ωB97M-V//ωB97X-D3(BJ) gives the dissociation of HfOF⁻ into HfF and O⁻ in the gas phase (remark: not checked against measurements) a dissociation energy at 0 K of 7.49 eV.
ωB97M-V//ωB97X-D3(BJ) predicts that the gas-phase dissociation InMe2(NHtBu)⁺ → InMe(NHtBu)⁺ + CH3 (remark: not checked against measurements) has a dissociation energy at 0 K of 1.37 eV.
ωB97M-V//ωB97X-D3(BJ) predicts that the gas-phase dissociation MoO2(acac)⁺ → MoO(acac) + O⁺ (acac: acetylacetonato) (remark: not checked against measurements; a ground state's spin is unsure) has a dissociation energy at 0 K of 12.90 eV.
ωB97M-V//ωB97X-D3(BJ) predicts that the dissociation of C<sub>2</sub>F<sub>5</sub>COF⁻ into CF<sub>3</sub>CFCFO and F⁻ in the gas phase (parent molecule: pentafluoropropionyl fluoride) (remark: not checked against measurements) has a dissociation energy at 0 K of 1.91 eV.
ωB97M-V//ωB97X-D3(BJ) predicts that the gas-phase dissociation GeMe3(OSiMe3)⁺ → GeMe2(OSiMe3) + CH3⁺ (remark: not checked against measurements) has a dissociation energy at 0 K of 4.38 eV.
ωB97M-V//ωB97X-D3(BJ) predicts that the gas-phase dissociation ZrCl4(PMe3)⁺ → ZrCl3(PMe3) + Cl⁺ (remark: not checked against measurements) has a dissociation energy at 0 K of 9.17 eV.
ωB97M-V//ωB97X-D3(BJ) gives the gas-phase dissociation GaMe(OMe)2⁺ (rearranged) → Ga(OMe)2⁺ + CH3 (remark: not checked against measurements) a dissociation energy at 0 K of 2.13 eV.
ωB97M-V//ωB97X-D3(BJ) predicts that the gas-phase dissociation Co(CO)(NO)(NCMe)⁺ → Co(CO)(NCMe) + NO⁺ (NCMe: acetonitrile) (remark: not checked against measurements; the double hybrid and the other functionals disagree; spin-contaminated) has a dissociation energy at 0 K of 4.62 eV.
ωB97M-V//ωB97X-D3(BJ) predicts that the gas-phase dissociation SiCl3(NEt2)⁻ → SiCl2(NEt2) + Cl⁻ (remark: not checked against measurements) has a dissociation energy at 0 K of 1.42 eV.
ωB97M-V//ωB97X-D3(BJ) predicts that the gas-phase dissociation SnMe3(OMe)⁺ → SnMe3⁺ + OCH3 (remark: not checked against measurements) has a dissociation energy at 0 K of 1.22 eV.
ωB97M-V//ωB97X-D3(BJ) gives the gas-phase dissociation SbOBr⁻ → SbO⁻ + Br (remark: not checked against measurements) a dissociation energy at 0 K of 3.28 eV.
ωB97M-V//ωB97X-D3(BJ) gives the dissociation of gaseous YOBr⁺ into YBr and O⁺ (remark: not checked against measurements) a dissociation energy at 0 K of 11.54 eV.